DFT results

* ScCu5Ga7 (C2), neutral Ga vacancy (next to 6 Cu, 7 Ga and 1 Sc), 26-atom cell, from the pure elements: DFT (PBEsol) ΔE_f 1.43 eV
* Al1 Co1 Ga4 (I4/mcm), Al(Ga) (q = 0), pure-element reservoirs, 24-atom supercell: DFT (r2SCAN) ΔE_f -0.17 eV
* Pb4S3Se (P2/m), neutral Se-on-S antisite (site 1 of 3), 32-atom cell, from the pure elements: r2SCAN+SOC (remark: doubtful: it includes the strain energy of another functional's geometry) ΔE_f 0.05 eV
* CrPd5P (P4/mmm), neutral P-on-Cr antisite, 28-atom cell, from the pure elements: DFT (r2SCAN) ΔE_f 0.21 eV
* SrAu2ZnGa (I-4m2), neutral Ga-on-Au antisite, 25-atom cell, from the pure elements: r2SCAN+SOC (remark: doubtful: it includes the strain energy of another functional's geometry) ΔE_f 0.31 eV
* Ba4 Bi1 Se2 (I4₁/amd), Vac(Se) (q = 0), pure-element reservoirs, 28-atom supercell: PET-MAD-S 1.6 (machine-learned potential) ΔE_f 4.49 eV
* Hg1 Se6 Zn5 (R3), Znᵢ (q = 0), pure-element reservoirs, 24-atom supercell: DFT (LDA) (remark: doubtful: it includes the strain energy of another functional's geometry) ΔE_f 2.27 eV
* ordered GaP₀.₆₂₅As₀.₃₇₅ (P3m1), Vac(Ga) (q = 0) (site 2 of 8), pure-element reservoirs, 48-atom supercell: r2SCAN+rVV10 (remark: doubtful) ΔE_f 4.69 eV
* Co1 Ir4 (C2/m), Co(Ir) (q = 0), 30-atom cell, Co-rich growth conditions: DFT (r2SCAN) ΔE_f 0.25 eV
* lutetium fluoride (Pm-3m), Cuᵢ (q = 0), 32-atom cell, Lu-rich growth conditions: DFT (r2SCAN) ΔE_f 3.69 eV
* C7 Hf6 Nb1 (R-3m), Vac(C) (q = 0) (site 1 of 4), pure-element reservoirs, 42-atom supercell: hybrid DFT (HSE06) (remark: doubtful: it includes the strain energy of another functional's geometry) ΔE_f 0.47 eV
* Ca3 In8 Mg3 (C2/m), Mg(Ca) (q = 0) (17-fold site), pure-element reservoirs, 28-atom supercell: GAM (remark: doubtful: it includes the strain energy of another functional's geometry) ΔE_f 1.18 eV